Crystal; Space group; Case; Functional; Remark; Result
α-cristobalite SiO2(101) surface with 4.9 single silanol groups per nm²; -; "band of the C-C stretch of CH3 bonded to C (the lower in wavenumber of 2 such; 3 modes per cell) at the reacting site after the step O-H* + Hf(OiPr)4 → O-Hf(OiPr)3* + iPrOH, 1.6 nm² supercell"; r²SCAN+rVV10; "such values missed their lab check in r2SCAN+rVV10; the product may have lower forms"; "harmonic vibrational frequency (intensity-weighted average) 843 1/cm; ν̃_harm with H replaced by ²H 729 1/cm"
(10-10) surface of β-Si3N4 bearing 4.5 NH2 and 4.5 NH per square nanometer; -; "band of the Si-N stretch of NH2 bonded to Si (mixed with the antisymmetric Si-N stretch of NH bonded to two Si; 4 modes per cell) at the reacting site before the step N-H* + Hf(NMe2)4 → N-Hf(NMe2)3* + HNMe2, 1.3 nm² supercell"; DFT (PBEsol); such values missed their lab check in r2SCAN+rVV10; harmonic vibrational frequency (intensity-weighted average) 833 1/cm
zinc-blende SiGe; F-43m; B on Ge's site next to interstitial O, an ordered alloy, charge -1, Cs symmetry, local vibrational mode: the 8th highest of 11, mostly of atoms other than the defect's O and B, in a phonon gap; r2SCAN meta-GGA; its lab check passed, but had no case like this; harmonic frequency ω 332 1/cm
hydroxyl-terminated monoclinic HfO2(-111) with 2.3 terminal and 2.3 bridged OH per nm²; -; "band of the bend of OH bonded to two Hf (the 4th highest in wavenumber of 4 such; one mode per cell) at the reacting site before the step O-H* + O-MoO2Cl* → (O)2MoO2* + HCl (earlier: MoO2Cl2 binds at O-H and loses Cl as HCl), 1.3 nm² supercell"; DFT (PBEsol); "such values missed their lab check in r2SCAN+rVV10; other bonds also changed, which the equation doesn't show; less sure, as it couples to atoms that were held"; harmonic frequency ω 619 1/cm